First-principles data

MgZnO2 (space group Pmc21), Na on Zn's site, an ordered alloy | HSE06 hybrid DFT | d_NN(Na–O) at q = +1 2.10 Å | Na off-site displacement, q = +1 0.40 Å | d_NN(Na–O) at q = 0 2.14 Å | Na off-site displacement, q = 0 0.09 Å | d_NN(Na–O) at q = -1 2.18 Å | Na off-site displacement, q = -1 0.03 Å
Zn2SnO4 (space group P4122), Na on Sn's site | HSE06 hybrid DFT (remark: this charge state isn't settled) | d_NN(Na–O) at q = +3 2.21 Å | Na off-site displacement, q = +3 2.17 Å | d_NN(Na–O) at q = 0 2.15 Å | Na off-site displacement, q = 0 0.27 Å | d_NN(Na–O) at q = -1 2.17 Å | Na off-site displacement, q = -1 0.27 Å